Simulation summary

Task: estimate the r2SCAN result for Mo2TaNbAs6 [Cm].
Answer: shortest Nb nearest-neighbour distance 2.579 Å and longest Nb–neighbour distance in the first coordination sphere 2.653 Å

Q: What does r2SCAN give for TaNb3Co4P4 (tantalum niobium cobalt phosphide) [Pm]?
A: The shortest Nb nearest-neighbour distance is 2.540 Å and the longest Nb–neighbour distance in the first coordination sphere is 2.991 Å.

Q: What does r2SCAN give for Ti3Nb2C4 (titanium niobium carbide) [C2/m]?
A: The shortest Nb nearest-neighbour distance is 2.126 Å and the longest Nb–neighbour distance in the first coordination sphere is 2.237 Å.

Task: estimate the r2SCAN result for intermetallic Ta8Nb3 [C2/m].
Answer: shortest Nb nearest-neighbour distance 2.822 Å and longest Nb–neighbour distance in the first coordination sphere 2.871 Å

Task: estimate the r2SCAN result for Sr2MgNbO6 (strontium magnesium niobium oxide) [C2/m].
Answer: shortest Nb nearest-neighbour distance 1.975 Å and longest Nb–neighbour distance in the first coordination sphere 1.975 Å